First-principles data

| crystal | symmetry | case | functional | result |
|---|---|---|---|---|
| hexagonal Hf₃As₂S₃ | No. 189 | - | GGA-PBEsol | density of states within about 0.4 eV of the Fermi energy 0.183 states/eV per atom |
| TiVO4 | Cmmm | (100) surface, 9.8 Å film | PET-OMat-S (machine-learned potential) | surface energy 0.71 J m⁻² |
| orthorhombic La₄CuPtO₈ | No. 65 | - | MACE-MPA-0 (machine-learned potential) | maximum phonon frequency at Γ (simulation cell) 511.6 cm⁻¹; excess enthalpy over a mechanical mixture of I4/mmm La₂CuO₄ and I4/mmm La₂PtO₄ -26.77 meV per atom |
| (010) monoclinic Al₃GaP₄ surface | No. 8 | 7.7 Å thick film | PBE+D3(BJ) | conduction band minimum below the vacuum level 3.78 eV |
| geikielite (magnesium titanate) | - | vanadium incorporated on the Ti sublattice, substitution level 1/8 | GGA-PBE | net spin magnetization integrated over the cell 1 μ_B; largest local magnetic moment (spin contribution) 0.707 μ_B |
| tetragonal K₂TaNbO₆ | No. 123 | - | GGA-PBEsol | volume per atom 12.7 Å^3/atom |
| monoclinic Ge₃Si | No. 10 | In_Ge center (next to 3 Ge and 1 Si), substitution level 1/24 | GFN1-xTB (tight binding) | theoretical energy of the lowest unoccupied state relative to the highest occupied state 0.000 eV |
| BaAlSi | P-6m2 | Ga substituting for Si, 12.5% Ga | rSCAN | density of states within about 0.4 eV of the Fermi energy 0.473 states/eV per atom |